DFT results

Compound & Space group & Functional & Peak n-type ZT at 600 K with the lattice thermal conductivity scaled from 300 K \\
\hline
AgK$_2$P & Cmcm & derived from AMSET without the carriers' screening of phonons (r2SCAN's bands fitted to HSE06's, with spin-orbit coupling), and from the phonons' Boltzmann equation (r2SCAN) & 0.239 \\